Calculated properties

1. the gas-phase reaction InF(OH)2 → InF(OH) + OH: a collision-limit estimate on r2SCAN-D4//PBE0-D3(BJ) (remark: not checked against measurements) log10 of an upper bound on the high-pressure rate constant in s⁻¹ (200 °C) -17.6, log10 of an upper bound on the high-pressure rate constant in s⁻¹ (300 °C) -11.4, log10 of an upper bound on the high-pressure rate constant in s⁻¹ (400 °C) -7.0
2. dissociation of adsorbed H$_{2}$ into 2 H adatoms on Ru(0001) with C$_{2}$H$_{5}$ preadsorbed at 5.9 nm⁻², in-plane cell area 1.02 nm²: RPBE//rev-vdW-DF2 (remark: getting through the layer probably has a higher barrier; no saddle, as the path falls straight to the products) energy of the proposed path's top above the separately adsorbed products 1.12 eV, energy of the proposed path's top relative to the gas-phase reactant 0.19 eV
3. gas-phase reaction In(OiPr) → In + OiPr: r2SCAN-D4//PBE0-D3(BJ) (remark: not checked against measurements; spin-orbit coupling is treated only roughly) bond dissociation enthalpy at 298 K 327.8 kJ/mol
4. surface step ScI$_{3}$* + AlI$_{2}$* → AlI$_{3}$* + ScI$_{2}$* on the Al/Sc-terminated (111) face of Al$_{3}$Sc: harmonic transition-state theory on optB88-vdW//rev-vdW-DF2 (remark: the same calculation in rev-vdW-DF2 missed its lab check on barriers; the barrier may be too low, as DFT didn't follow the whole path; a lower minimum lies just before the saddle) log10 of the forward rate constant in s⁻¹ (200 °C, per site at unit coverages) 5.4, log10 of the forward rate constant in s⁻¹ (300 °C, per site at unit coverages) 6.8, log10 of the forward rate constant in s⁻¹ (400 °C, per site at unit coverages) 7.8